Q: What does r2SCAN meta-GGA give for Tm6Ni2Ga (space group Immm)?
A: The hyperbolic spectral bandwidth Δ(ħω) is 0.00 eV and the mean imaginary dielectric constant ε₂ due to interband transitions at wavelengths of 800 to 2500 nm is 39.